DFT results

[r2SCAN+rVV10] AlMe2(OiPr) adsorbed on bare α-Al2O3(0001), coverage 0.73 per nm², intact (remark: not checked against measurements; counts from the monomer, though the vapour can be largely dimers; at best metastable, as a reacted form is lower in r2SCAN+rVV10): adsorption energy (negative if bound) = -5.09 eV
[r2SCAN with half a core hole] amorphous InGaZnO4 (a-InGaZnO4), O atom (neighbours Ga at 1.79 Å (which has 4 O), In at 2.05 Å (5 O), Zn at 2.09 Å (5 O)), defect-free, quenched sample 1, 1 eV broadening, energy scale calibrated to ZnO's measured peak (remark: such values missed their lab check; a learned potential made the glass): onset of the O K-edge absorption (where the cross-section reaches 0.25 Mb) = 531.50 eV, centroid of the O K-edge absorption (over 528 to 548 eV) = 538.88 eV, peak energy of the O K-edge absorption (1st of 3 peaks) = 534.3 eV, peak energy of the O K-edge absorption (2nd of 3 peaks) = 541.1 eV, peak energy of the O K-edge absorption (3rd of 3 peaks) = 545.4 eV
[PBE0-D3(BJ)] gas-phase reaction Sc(C5Me5)3 → Sc(C5Me5)2 + C5Me5 (remark: not checked against measurements): bond dissociation enthalpy at 298 K = 118.0 kJ/mol, reaction entropy at 298 K and 1 bar = 277 J/(mol K)
[r2SCAN+rVV10] (101) face of alpha-cristobalite SiO2 carrying 4.9 hydroxyls per square nanometre as single silanols, C atom (in C7H13N2Zr; bonded to 3 H and N; one of 2 alike) of the adsorbed product of the step O-Zr(C5H5)(NMe2)2* + NH3 → O-Zr(C5H5)(NH2)(NMe2)* + HNMe2 (earlier: ZrCp(NMe2)3 binds at O-H and loses NMe2 as HNMe2), coverage 0.61 per nm² (remark: the product may have lower forms): shortest bond length C-H = 1.09 Å, longest bond length C-H = 1.10 Å, bond length C-N = 1.44 Å, height above the adsorbate-free surface's top heavy atom = 3.8 Å
[a mean-field microkinetic model on optB88-vdW//rev-vdW-DF2 (worse than guessing on published processes)] thermal (plasma-free) ALD of Ru on Ru(0001), RuF5 + B2H6 chemistry, doses: 10 Pa for 2 s then 100 Pa for 10 s, with 5 s purges (remark: this model missed its lab check): highest temperature of the ALD window (scanned from 50 to 400 °C) = 400 °C
[optB88-vdW//r2SCAN+rVV10] hydroxylated m-ZrO2(-111) with 4.5 × 10¹⁴ bridging OH/cm², reaction [C4H8O]H* + Hf(NMe2)4 → [C4H8O]Hf(NMe2)3* + HNMe2 (Hf(NMe2)4 = tetrakis(dimethylamido)hafnium) at a full inhibitor layer of butanal (bound by butanal + H* → C4H9O*; 3.0 per nm²), less one molecule per cell,, 1.33 nm² cell (remark: not checked against measurements; an unconfirmed saddle): transition-state energy (relative to the separated reactants) = -1.00 eV, activation barrier (from the adsorbed state) = 1.00 eV
[r2SCAN+rVV10] short-circuited SrNbO3(001)/wurtzite AlN(0001)/SrNbO3(001) capacitor with SrO-terminated electrodes, 8 cation planes thick, cubic perovskite SrNbO3 strained to fit the film, abrupt single-domain model, planes counted from the interface that the polarization points away from (remark: not checked against measurements; the electrode is strained by up to 5.7%; an electrode reconstructed): mean cation Bader charge in cation plane 1 = 2.38 e, mean cation Bader charge in cation plane 2 = 2.40 e, mean cation Bader charge in cation plane 3 = 2.40 e, mean cation Bader charge in cation plane 4 = 2.40 e, mean cation Bader charge in cation plane 5 = 2.40 e, mean cation Bader charge in cation plane 6 = 2.40 e
[ωB97M-V without VV10//ωB97X-D3(BJ)] gaseous PH2(OtBu), name: (tert-butoxy)phosphine (remark: not checked against measurements): mean static electronic polarizability = 12.1 Å³
[rev-vdW-DF2] the reaction Cu(hfac)2* → Cu(CF3C(O)CC(CF3)O)(hfac)* + H* on Al-terminated θ-CuAl2(001) precovered with 3.8 CH3 per nm², 1.83 nm² cell, hfac: hexafluoroacetylacetonate (remark: this method missed its lab check on clean surfaces' barriers; the surface itself rearranges; the search may have missed a lower arrangement of the layer; it binds differently on the clean surface): energy of the transition state less that on the clean surface, both relative to the gas = 0.72 eV
[HSE] one added water molecule (whole or as two hydroxyls) in amorphous In-Ga oxide (In:Ga = 2:1), at a site beside a void where it rests at charge 0 as two hydroxyls, with O bonded to Ga at 1.91 Å, In at 2.25 Å, and O bonded to In at 2.09 Å, In at 2.13 Å, Fermi level at the conduction band minimum, against water vapour (remark: a learned potential made the glass; not checked against measurements, and a related check on crystals missed; without dispersion; one site in one model): formation energy (charge 0) = -0.96 eV
[ωB97M-V//ωB97X-D3(BJ)] F atom loss from gaseous WF2Cl2 to form WFCl2 (remark: not checked against measurements): bond dissociation energy at 0 K = 5.03 eV
[r2SCAN+rVV10] AlN(10-10), with one OH on each top Al and one H on each top N, after adsorbing 2.2 HCl per nm², 0.93 nm² cell (remark: a rebuilt layer, which a real surface needn't reach; the starting surface has a lower form): mean Bader charge (added H bonded to 1 N) = 0.43 e, mean H-N bond length (added H bonded to 1 N) = 1.030 Å
[r²SCAN] amorphous In-Ga-Zn oxide (In:Ga:Zn = 3:1:1), O atom (bonded to 3 In and 1 Ga; 3.32 Å from the defect) at an O vacancy (charge +2; the missing O was bonded to 1 In and 2 Ga; nearest metals Ga at 2.0 Å, In at 2.1 Å, Ga at 2.3 Å, Zn at 2.7 Å and In at 3.4 Å) (remark: such values missed their lab check; a learned potential made the glass): quadrupole coupling C_Q of ¹⁷O = 4.03 MHz, field-gradient asymmetry η = 0.63
[ωB97M-V/SMD//B3LYP-D4] the aqueous cleavage of the Si-O bond of SiH2(OSiH3)-OSiH3 (a cluster model of hydrogen silsesquioxane) by HF2⁻, 3 further explicit waters, etchant at 1 mol/L, associative path (remark: this method missed its lab check): Gibbs energy of the reactant complex relative to the separated reactants (25 °C) = 35.6 kJ/mol, Gibbs energy of the first transition state relative to the separated reactants (Si-F forms, 25 °C) = 43.9 kJ/mol, Gibbs energy of the intermediate relative to the separated reactants (adduct, 25 °C) = 32.7 kJ/mol, Gibbs energy of the second transition state relative to the separated reactants (Si-O breaks and H transfer, 25 °C) = 35.1 kJ/mol, Gibbs energy of the product complex relative to the separated reactants (25 °C) = 4.1 kJ/mol
[PBEsol on r2SCAN+rVV10 geometries] ferroelectric o-phase (Pca21) Hf0.5Zr0.5O2 (001) layer between two grounded W (110) contacts, 8 cation planes thick, ordered alloy, at +1% biaxial strain, bcc W strained to fit the film, abrupt single-domain model, polarization counted from cubic fluorite (remark: not checked against measurements): out-of-plane electric field in the film (negative if it opposes the polarization) = 1.5 MV/cm
[ωB97M(2)//PBE0-D3(BJ)] the gas-phase reaction PMe2 → PMe + Me: bond dissociation enthalpy at 298 K = 287.2 kJ/mol
[PBEsol ΔSCF on r2SCAN+rVV10 geometries] clean monoclinic HfO2(-111) slab, O atom (bonded to C, and to Hf of the surface; O-C 1.27 Å, O-surface Hf 2.19 Å) of intact adsorbed Mo(CO)6, coverage 0.76 per nm² (remark: not checked against measurements): core-level O 1s binding-energy shift (relative to O bonded to C in gaseous hexacarbonylmolybdenum) = -3.29 eV
[PBE0-D3(BJ)//ωB97X-D3(BJ)] the gas-phase dissociative ionization e⁻ + PHBr2 → PBr2⁺ + H + 2 e⁻ (remark: not checked against measurements): thermochemical threshold energy at 0 K = 11.39 eV
[r2SCAN+rVV10//rev-vdW-DF2] the reaction CH2NH2* → CH2NH* + H* on Al/Sc-terminated Al3Sc(111) (remark: the same calculation in rev-vdW-DF2 missed its lab check): activation barrier from the adsorbed reactant = 1.08 eV
[scalar-relativistic ωB97M-V] Ni + Ru system (two neutral atoms in free space), lowest electronic state found, relative to the separate atoms (remark: not checked against measurements): interaction energy (0.3 Å apart) = 7885.7 eV, interaction energy (0.35 Å apart) = 5297.9 eV, interaction energy (0.4 Å apart) = 3670.7 eV, interaction energy (0.45 Å apart) = 2619.0 eV, interaction energy (0.5 Å apart) = 1923.0 eV, interaction energy (0.6 Å apart) = 1022.3 eV
[r2SCAN with semicore states] a-InGaZnO (In:Ga:Zn = 2:3:1), In atom (bonded to 5 O at 2.09 to 2.23 Å), defect-free, quenched sample 1 (remark: such values missed their lab check, which had only other elements; a learned potential made the glass): quadrupole coupling C_Q of ¹¹⁵In = -204 MHz
[r2SCAN+rVV10] antipolar orthorhombic (Pbca) HfO2 with Al on 6.25% of the cation sites, Y on 6.25% of the cation sites and compensating vacancies on 3.12% of the O sites, stress-free, one quasi-random Hf28Al2Y2O62 cell (remark: not checked against measurements; the polar phase is strongly distorted): energy relative to the polar Pca21 phase = -14.7 meV per formula unit
[RPBE on rescaled r2SCAN geometries] added hydrogen atom in amorphous Ni50Zr50, in one cell, at the most stable site, with nearby atoms Zr 2.05, Zr 2.08, Zr 2.10, Zr 2.19 Å away, without zero-point energy (remark: the same calculation in r2SCAN missed its lab check on diffusion barriers; a learned potential made the glass): solution energy at the most stable site (per atom, from H2 gas) = -0.68 eV
[rev-vdW-DF2] surface step Al(CH3)2* + TaI5* → Al(CH3)2I* + TaI4* on the aluminum-terminated (110) face of Al3Ta (remark: this method puts whole depositions too far uphill): reaction energy (each species adsorbed separately) = -1.61 eV
[ωB97M-V//PBE0-D3(BJ)] gaseous Pb(OH)3: ground-state spin multiplicity = 2
[r2SCAN+rVV10//rev-vdW-DF2] CCHCHC on a tetragonal MoSi2(110) surface terminated by both Mo and Si atoms (remark: the same calculation in rev-vdW-DF2 missed its lab check): formation energy (against CH4(g) and H2(g)) = 4.50 eV
[optB88-vdW//r2SCAN+rVV10] amorphous Si3N4 with 4.3 NH2 and 4.3 NH per nm², reaction [C5H7O2]* + Mo(cht)(CO)3 → [C5H7O2]Mo(cht)(CO)2* + CO (Mo(cht)(CO)3 = tricarbonyl(cycloheptatriene)molybdenum) at a full inhibitor layer of acetylacetone (enol) (bound by Hacac + NH2* → C5H7O2* + NH3; 3.4 per nm²), less one molecule per cell,, 1.16 nm² cell (remark: not checked against measurements; its edge-sharing tetrahedra may be unusually reactive; one patch of a glass that a learned potential made; the slab has a lower form): reaction energy (from the separated reactants to the adsorbed products) = 0.12 eV, reaction energy (from the separated reactants to the separated products) = 0.33 eV
[B2GP-PLYP-D3(BJ)//ωB97X-D3(BJ)] Cl atom loss from gaseous RhOCl2 to form RhOCl (remark: not checked against measurements): bond dissociation energy at 0 K = 2.98 eV
[HSE] wurtzite GaN doped with 50% Y on the cation sites, stress-free, one quasi-random Ga24Y24N48 cell (remark: not checked against measurements): static permittivity perpendicular to c (at fixed strain) = 12.57, static permittivity along c (at fixed strain) = 17.44
[r²SCAN] wurtzite-structure GaN containing 12.5 at.% zinc and 12.5 at.% zirconium relative to total cations, stress-free, one quasi-random Ga36Zn6Zr6N48 cell, uniform polarization reversal through the layered hexagonal structure (remark: not checked against measurements): switching barrier = 317.5 meV per formula unit, energy of the reversed state relative to the start, with the dopants left in place = -3.8 meV per formula unit, spontaneous polarization (half the charge switched along c) = 123.1 μC/cm²
[HSE] MgO (Fm-3m), Ge on Mg's site, neutral: distance from Ge to O (the 6 nearest O) = 2.21 Å, stretching force constant between Ge and O (the 6 nearest O) = 0.8 eV/Å²
[LAK on r2SCAN geometries] SnO2 (P42/mnm) with H on 3.12% of the O sites (1.7×10²¹ cm⁻³), periodic array of neutral dopants, at the undoped r2SCAN lattice, no spin-orbit coupling (remark: the same calculation in HSE06 missed its lab check): theoretical change in the band gap on doping (between the host-like band edges) = 0.380 eV